Computed values

When the (010) surface of AuSnSbTe3 in P21/m (8.6 Å film) is calculated with mTASK, the ionization potential is 4.61 eV.

When the Al1 N2 W1 (11-20) surface in #156 (slab thickness = 6.0 Å) is calculated with MS-PBEl (remark: doubtful: the gap is so narrow that the bands may be crossed or inverted), the calculated lowest direct bandgap is 0.215 eV.

We ran PET-OMat-S (machine-learned potential) on Co3 Cu3 Ni1 in #44 (remark: without LO-TO splitting) and found that its ω<sub>max</sub>(Γ) is 259 cm⁻¹.

When a Cd-on-Si substitution in orthorhombic PtSi (1 out of 16) is calculated with r2SCAN+rVV10 (remark: doubtful: it includes the strain energy of another functional's geometry), the substitution energy E<sub>sub</sub> is 0.29 eV.

We ran r2SCAN+SOC on In6 La1 Y1 in #123 and found that its electronic DOS in a window of about ±0.4 eV centered on the Fermi energy is 0.432 states/eV per atom.

We ran r2SCAN on a La-on-Ba substitution in Au1 Ba2 Sr1 in #123 (1 out of 16) and found that its a-axis length is 4.072 angstrom, its length of lattice vector c is 10.85 angstrom, its mean dopant–neighbour distance over the 5 closest atoms is 3.256 angstrom and its lattice volume change on a per-atom basis is -1.297 %.

When Na2 O4 P1 Tl1 in #121 is calculated with PBEsol (remark: without LO-TO splitting), the ω<sub>max</sub>(Γ) is 955 cm⁻¹.

When Ge1 Pd2 Se6 Si1 in #8 is calculated with r2SCANh, the 50th-percentile optical transition energy is 4.747 eV.

We ran LDA on the Cu1 Ir2 Zn1 (110) surface in #99 (slab thickness = 5.7 Å) and found that its vacuum work function is 4.86 eV.

When the Hf6 Mn1 Zn5 (001) surface in #71 (slab thickness = 20.5 Å) is calculated with r2SCAN, the mean nearest-neighbour (NN) spacing is 2.764 angstrom, the slab thickness between the outermost nuclei is 18.94 angstrom and the closest atom–atom distance is 2.639 angstrom.

When CaMg4Au2 in P42/mnm is calculated with PET-MAD-S 1.6 (machine-learned potential), the ΔH<sub>f</sub> is -0.52 eV atom⁻¹.

We ran HSEsol on Al substituting for Sn in Mg7Sn in I4/mmm (1 in 9) and found that its electronic DOS in a window of about ±0.4 eV centered on the Fermi energy is 0.339 states/eV per atom.

We ran r2SCAN+rVV10 on Cs4RbCuSb2 in R-3m and found that its atomic volume is 42.6 Å^3/atom.

We ran r2SCAN on Sn substituting for Ga (next to 1 As and 3 Sb) in Ga2AsSb in Pmn21 (1 in 16) and found that its a-axis length is 4.210 angstrom, its lattice constant b is 8.430 angstrom, its length of lattice vector c is 5.920 angstrom, its mean dopant–neighbour distance over the 4 closest atoms is 2.766 angstrom and its lattice volume change on a per-atom basis is 2.337 %.

When the (110) surface of SrMg4 in I4/m (15.2 Å film) is calculated with rev-vdW-DF2 (remark: doubtful: it includes the strain energy of another functional's geometry), the γ<sub>surf</sub> is 0.63 J m⁻².

When a neutral missing Ge atom in Ga1 Ge2 Mg1 Sr1 in #119 (pure-element reservoirs, 25-atom supercell) is calculated with r2SCAN+rVV10, the ΔE<sub>f</sub> is 0.33 eV.

When a neutral missing Si atom in Mg1 Ni1 Si1 in #139 (30-atom supercell) is calculated with HSE06, the electronic DOS in a window of about ±0.4 eV centered on the Fermi energy is 0.326 states/eV per atom.

We ran r2SCAN on Au6 Ba1 Sr3 in #38 and found that its atomic volume is 28.3 Å^3/atom.

We ran HSE03 on Pt1 Ta1 Zn2 in #99 and found that its electronic DOS in a window of about ±0.4 eV centered on the Fermi energy is 0.278 states/eV per atom.

We ran r2SCAN on the S1 Sc2 (10-10) surface in #194 (slab thickness = 14.8 Å) and found that its vacuum work function is 2.84 eV.

We ran r2SCAN on ilmenite-type ZnSnO<sub>3</sub> and found that its ΔH<sub>f</sub> is -1.75 eV atom⁻¹.

When the Ag1 Y4 (101) surface in #139 (slab thickness = 3.5 Å) is calculated with r2SCAN, the γ<sub>surf</sub> is 1.11 J m⁻².

We ran HSE06 on the Ag1 Br4 Cs5 (110) surface in #139 (slab thickness = 3.6 Å) and found that its calculated band gap E<sub>g</sub> is 2.54 eV.

When Mn3 Sc2 Zn4 in #69 is calculated with r2SCAN+rVV10, the atomic volume is 14.1 Å^3/atom.

When the Mn5 Nb6 Ru1 (001) surface in #71 (slab thickness = 6.5 Å) is calculated with HISS (remark: doubtful: it includes the strain energy of another functional's geometry), the γ<sub>surf</sub> is 1.41 J m⁻².

We ran HISS on the Ga1 I5 Na4 (100) surface in #12 (slab thickness = 19.7 Å) and found that its ionization potential is 5.80 eV.

We ran r2SCAN-L on a neutral Pd self-interstitial in Al1 Ca2 Ge3 Pd4 in #115 (30-atom supercell) and found that its electronic DOS in a window of about ±0.4 eV centered on the Fermi energy is 0.472 states/eV per atom.

When Sb substituting for Ga in Ti2GaN in P63/mmc (1 in 8) is calculated with MS1, the electronic DOS in a window of about ±0.4 eV centered on the Fermi energy is 0.429 states/eV per atom.

We ran r2SCAN on a neutral Bi vacancy (next to 3 Ca and 4 Zn) in Ca2Zn2Bi3 in P-1 (28-atom cell) and found that its electronic DOS in a window of about ±0.4 eV centered on the Fermi energy is 0.248 states/eV per atom.

When the (001) surface of LiO2 in Pa-3 (7.2 Å film) is calculated with r2SCAN-L, the electronic DOS in a window of about ±0.2 eV centered on the Fermi energy is 0.987 states/eV per atom.

When Al1 As2 Hf5 Zr1 in #38 is calculated with PBEsol, the bulk elastic modulus is 135 GPa.

We ran PBEsol on Fe substituting for B in zinc-blende BP in F-43m (1 in 27) and found that its total spin moment per cell is 1 μ_B and its maximum spin magnetic moment on a single atom is 0.577 μ_B.